Simulation summary

Within r2SCAN on HSE06 geometries, S on N's site next to Si on Al's site in wurtzite AlN (space group P63mc) (charge +1, spin 1/2, about Cs symmetry, nucleus: N with 1 Si at 1.77 Å and 3 Al at 1.91 to 1.94 Å, 1.77 Å from the atom with the most spin, mean of 2 alike) (remark: in a test radical the isotropic part was over 25% off the all-electron value) is found to have an isotropic ¹⁴N hyperfine coupling a of 38.4 MHz and an axial ¹⁴N hyperfine coupling b (A∥ = a + 2b) of 3.33 MHz.
Mn on B's site in BN (space group F-43m) (charge -1, spin 5/2, about Td symmetry, nucleus: N with 3 B at 1.50 Å and 1 Mn at 1.86 Å, 1.86 Å from the atom with the most spin, mean of 4 alike) was studied in DD-PBE0 on HSE06 geometries, where its isotropic ¹⁴N hyperfine coupling a equals -0.62 MHz, its axial ¹⁴N hyperfine coupling b (A∥ = a + 2b) equals 0.77 MHz, its quadrupole coupling eQVzz/h of ¹⁴N equals -2.72 MHz and its net spin on the atom (in its Voronoi cell) equals 0.091 electrons.